{"formula": "reaction SiH2Cl2* → SiH2Cl* + Cl* on Ni-terminated δ-Ni2Si(100) (axes b < a < c) precovered with 5.7 Cl per nm²", "case": "1.05 nm² cell", "xc": "r2SCAN+rVV10//rev-vdW-DF2", "remark": "the same calculation in rev-vdW-DF2 missed its lab check on clean surfaces' barriers; the barrier may be too high, as the path starts above the reactants' lowest state", "reverse reaction barrier with respect to separately adsorbed products [eV]": 1.08, "apparent activation barrier, referenced to the gas-phase reactant [eV]": -0.78, "ΔE_TS relative to the clean surface (gas-phase reference for both) [eV]": 0.72}
{"formula": "titanium(III) nitride (TiN)", "sg": "Fm-3m, no. 225", "case": "P bound to the N vacancy, P next to 6 Ti, including the vacancy's formation, P taken from P2 gas, removed N referred to the pure element", "xc": "PBEsol on rescaled r2SCAN geometries", "remark": "not checked against measurements", "solution energy without ZPE correction [eV]": 3.29, "ΔE_sol (with r2SCAN ZPE correction) [eV]": 3.36}
{"formula": "a-GaZnO (Ga:Zn = 2:1)", "case": "Ga atom (bonded to 4 O; 2.48 Å from the defect) at interstitial H (charge -1; as a hydroxyl; nearest metals Zn at 2.3 Å, Ga at 2.4 Å, Ga at 2.5 Å, Ga at 2.7 Å and Ga at 2.8 Å)", "xc": "DFT (r2SCAN)", "remark": "such values missed their lab check; a learned potential made the glass; metals trap two of the electrons; includes a lasting rearrangement of the glass", "⁷¹Ga QCC (C_Q) [MHz]": -28.5, "quadrupole asymmetry parameter η": 0.10}
{"formula": "aqueous cleavage of the In-O bond of [In(OH)3-OSi(OH)3]⁻ (a cluster model of a silicate of In) by H2O2 (keeping its O-O bond)", "case": "3 further explicit waters, etchant at 1 mol/L, a path on which the metal first binds the new group", "xc": "ωB97M-V/SMD//B3LYP-D4", "remark": "this method missed its lab check; includes the metal's uptake of water; the metal may hold too few waters; forms with a further bridge, which can be much lower, were left out", "relative electronic energy of TS1 (In–O bond forming, separated reactants = 0) [kJ/mol]": -73.8, "relative electronic energy of intermediate 2 with the bond uncleaved and a new ligand other than water at the metal center (separated reactants = 0) [kJ/mol]": -60.8}
{"formula": "reaction Ir(EtCp)(cod)* + O* → Ir(cyclo[C(CHCH3)CHCHCHCH])(cod)* + OH* on Ir(211)", "case": "cod: 1,5-cyclooctadiene", "xc": "harmonic transition-state theory on optB88-vdW//rev-vdW-DF2", "remark": "the same calculation in rev-vdW-DF2 missed its lab check on barriers; an adsorbate's ring lies on the surface, and has nearly left its metal; a lower path, on which other bonds change too, may exist; the barrier may be far too high, as the path may not begin at the reactant's lowest pose", "200 °C forward rate constant per site at unit coverages, log10(k/s⁻¹)": -3.4, "300 °C forward rate constant per site at unit coverages, log10(k/s⁻¹)": -0.4, "400 °C forward rate constant per site at unit coverages, log10(k/s⁻¹)": 1.7, "log10 k_b (s⁻¹ per site, unit coverages) at 300 °C": -8.6}
{"formula": "tungsten monocarbide (WC)", "sg": "P-6m2, no. 187", "case": "Pd diffusion via vacancies, on C's site, paired with a vacancy of C", "xc": "RPBE on r2SCAN geometries", "remark": "not checked against measurements; an upper bound; activation energies built on it missed their lab check", "activation energy for migration within the (001) plane [eV]": 3.50, "E_m (3D), upper bound [eV]": 4.75, "energy of the highest solute–vacancy exchange transition state above the lowest-energy solute–vacancy pair [eV]": 1.33}
{"formula": "rutile TiO2", "sg": "P42/mnm", "case": "Tc on Ti's site, net spin 3 μB at charge 0 and 2 μB at charge -1", "xc": "HISS", "remark": "a lower electronic state was found; depends on the cell's size; such values missed their lab check", "Franck–Condon shift d_FC in charge state 0, from the geometry of charge state -1 [eV]": 0.97, "mean number of phonons emitted (Huang–Rhys factor) on relaxing in charge state 0 from the charge -1 geometry": 18, "effective phonon energy ħΩ in charge state 0, along the 0/-1 configuration coordinate [meV]": 48, "Franck–Condon shift d_FC in charge state -1, from the geometry of charge state 0 [eV]": 0.92, "mean number of phonons emitted (Huang–Rhys factor) on relaxing in charge state -1 from the charge 0 geometry": 17, "effective phonon energy ħΩ in charge state -1, along the 0/-1 configuration coordinate [meV]": 46}
{"formula": "Rh(acac)(CO)2 on Rh(111) pre-covered with 15.9 Zn atoms per nm²", "case": "1.57 nm² cell, acac: acetylacetonate", "xc": "rev-vdW-DF2", "remark": "this method missed its lab check on clean surfaces; it binds differently on the clean surface", "weakening of adsorption relative to the clean surface (positive if weaker) [eV]": 2.41}
{"formula": "a-InGaZnO (In:Ga:Zn = 1:2:1)", "case": "O atom (neighbours Ga at 1.82 Å (which has 4 O), Ga at 1.88 Å (4 O), Zn at 2.03 Å (5 O); 3.13 Å from the defect) at an O vacancy (charge 0; the missing O was bonded to 2 Ga and 1 Zn; nearest metals Ga at 1.6 Å, Ga at 1.9 Å, Zn at 2.6 Å, Ga at 3.0 Å and Ga at 3.1 Å), 1 eV broadening, energy scale calibrated to ZnO's measured peak", "xc": "LAK with a full core hole on r2SCAN geometries", "remark": "such values missed their lab check; a learned potential made the glass", "O K-edge onset energy (σ = 0.25 Mb) [eV]": 532.30, "centroid energy of the O K-edge absorption spectrum between 528 and 548 eV [eV]": 538.66, "X-ray absorption peak energy E_p (O K edge, 1st of 2 peaks) [eV]": 534.0, "E_peak (O K-edge XAS, 2nd of 2 peaks) [eV]": 537.8}
{"formula": "a-InGaZnO (In:Ga:Zn = 1:1:4)", "case": "O atom (bonded to 2 In and 2 Zn at 1.94 to 2.20 Å), defect-free, quenched sample 5", "xc": "HSE06 on r2SCAN geometries", "remark": "such values missed their lab check; a learned potential made the glass", "C_Q(¹⁷O) [MHz]": 3.57}
{"formula": "gaseous Fe(dmbd)(CO)3", "case": "name: tricarbonyl(2,3-dimethylbutadiene)iron", "xc": "ωB97M-V//ωB97X-D3(BJ)", "remark": "not checked against measurements; the double hybrid and the other functionals disagree", "vertical ionization energy [eV]": 7.78, "adiabatic IP [eV]": 7.06, "adiabatic EA with rearrangement of the anion [eV]": 0.49, "VDE (rearranged anion) [eV]": 2.26}
{"formula": "baddeleyite-type hafnium(IV) oxide", "case": "pair made of C replacing O and Zr replacing Hf, charge -1, spin 1/2, on the O site with 4 Hf at a mean 2.20 Å, about C1 symmetry, nucleus: Zr with 6 O at 2.06 to 2.30 Å and 1 C at 2.18 Å, part of the defect, 2.18 Å from the atom with the most spin", "xc": "r2SCAN on HSE06 geometries", "remark": "this charge is never the stable one", "⁹¹Zr quadrupole coupling constant C_Q [MHz]": -24.0, "Voronoi spin population of the atom [electrons]": 0.028}